First-principles data

According to DFT (PBEsol), Sb_Ge (site 2 of 3) in ordered Ge1.5Si1.5N4 (#9) (site fraction 1/6) has a substitution energy of 3.66 eV.